Mo(110) with 3.6 F per nm² on its terrace, etch step *MoO2F + *F → MoO2F2(g) (the Mo is an adatom, and takes F from the terrace), 1.12 nm² cell; r2SCAN+rVV10 (remark: not checked against measurements; the initial surface has a lower form); reaction energy (to the separated products) 4.61 eV; reaction energy (to the adsorbed products, before desorption) 0.24 eV; reaction energy (to the adsorbed product in its lowest form found) 0.05 eV
gas-phase dissociative electron attachment e⁻ + InCl(OiPr) → In(OiPr)⁻ + Cl; PBE0-D3(BJ)//ωB97X-D3(BJ) (remark: not checked against measurements); thermochemical threshold energy at 0 K 1.86 eV
gas-phase dissociative ionization e⁻ + ZnMe(OAc) → Zn(OAc) + CH3⁺ + 2 e⁻; ωB97M-V//ωB97X-D3(BJ) (remark: not checked against measurements); thermochemical threshold energy at 0 K 12.91 eV
cubic Al [Fm3̄m], La substituting for Al at the (111) coherent twin boundary, referenced to the corresponding site in the bulk crystal; r2SCAN (VASP) (remark: not checked against measurements; the reference site may not be converged); site energy (0.0 Å from the fault's middle, in hexagonal stacking) -0.164 eV; site energy (2.3 Å from the fault's middle, in cubic stacking) -0.192 eV; site energy (4.6 Å from the fault's middle, in cubic stacking) 0.055 eV; site energy (6.9 Å from the fault's middle, in cubic stacking) 0.042 eV
planar-constrained layered hexagonal phase of Al₀.₇₅Sc₀.₂₅N with 2.08% of the cations replaced by Mg and 2.08% of the anions by O, fully relaxed, single Al₃₅Sc₁₂MgN₄₇O SQS; r2SCAN+rVV10; mean Bader charge of Al 2.52 e; mean Bader charge of Sc 1.88 e; mean Bader charge of Mg 1.71 e; mean Bader charge of N -2.35 e; mean Bader charge of O -1.65 e
net deposition reaction TiF₄ (g) + 4 SiH₃N(CH₃)₂ (g) -> TiSi₂ (s) + 4 CH₃NCH₂ (g) + 2 SiF₂ (g) + 8 H₂ (g); ωB97M-V with measured sublimation enthalpies and rev-vdW-DF2's formation energy of the solid (remark: this method missed its lab check); reaction enthalpy at 298 K 6.18 eV
Ru (0001), bare, reaction SiH2(NEt2)2 → C8H21N2Si* + H* (by C-H scission; SiH2(NEt2)2 = bis(diethylamino)silane) at a full inhibitor layer of (dimethylamino)trimethylsilane (bound by SiMe3(NMe2) → SiC5H14N* + ½ H2; 1.9 per nm²), 10 Pa gas pressure, 1.57 nm² cell; transition-state theory on rev-vdW-DF2//r2SCAN+rVV10 (remark: not checked against measurements; an unconfirmed saddle; assumes that the H is carried off; the inhibitors move aside, over an unknown barrier; with estimated vibrations); log10 of the net rate per site in s⁻¹, ignoring competing reactions (150 °C) -7.5; log10 of the net rate per site in s⁻¹, ignoring competing reactions (250 °C) -6.7; log10 of the net rate per site in s⁻¹, ignoring competing reactions (350 °C) -6.2
hydroxyl-terminated wurtzite ZnO(0001) with bridging OH at a surface density of 5.6 nm⁻², Cl atom (in ClH2Si; bonded to Si) of the adsorbed product of the step O-H* + SiH2Cl2 → O-SiH2Cl* + HCl, θ = 0.92 nm⁻²; PBEsol ΔSCF on r2SCAN+rVV10 geometries (remark: not checked against measurements; the slab has an unscreened polarization field; the product may have lower forms); core-level Cl 2p3/2 binding-energy shift (relative to Cl bonded to Si in gaseous SiH2Cl2) -2.99 eV